Simulation summary

Within PBEsol+D3(BJ), the SnAgAu2 (11-20) surface (P-6m2) (d_slab = 8.3 Å) is found to have an electron work function of 4.35 eV.
the GaRu3 (0001) surface (P63/mmc) (d_slab = 8.6 Å) was studied in DFT-PBE (remark: doubtful: it includes the strain energy of another functional's geometry), where its γ_surf equals 1.57 J/m^2.
Mo substituting for Ta (site 1 of 2) in TiTa4VC4 (C2/m) (25% Mo) was studied in DFT-PBE, where its density of states N(E) averaged over approximately E_F ± 0.4 eV equals 0.381 states/eV per atom.
the PbSiGe2 (11-20) surface (R3m) (d_slab = 4.2 Å) was studied in PBEsol+D3(BJ), where its calculated minimum direct band gap equals 0.573 eV.
Within HSEsol, the CrLiPBr (11-20) surface (P3m1) (d_slab = 7.0 Å) is found to have a highest spin moment of any atom of 3.661 μB.
Within SevenNet-l3i5 (machine-learned potential), neutral antisite In on the Sc sublattice (site 2 of 2) in Sc4InYN6 (Cmmm) (24-atom cell, chemical potentials of the pure elements) is found to have an E_form of 4.48 eV.
Within PBE0@PBE, Pb3SeTe2 (I4/mmm) is found to have a calculated energy band gap of 1.34 eV.
Within DFT (LDA), a neutral Ta vacancy in BaSrTa2O6 (P4/mmm) (30-atom cell, from the pure elements) (remark: doubtful: it includes the strain energy of another functional's geometry) is found to have an E_form of 2.08 eV.